DFT results

reaction iPr-amd* → CH3CH(CH3)NCCH3* + CH3CH(CH3)N* on Si-terminated CoSi2(111), iPr-amd: N,N'-diisopropylacetamidinate / RPBE//rev-vdW-DF2 / activation barrier from the adsorbed reactant 0.96 eV